Calculated properties

Formula; Symmetry; Case; Method; Calculated bandgap [eV]
Hf2N2O; C2/m; +2% biaxial strain in the (001) plane, other dimensions held; DFT (PBEsol); 1.95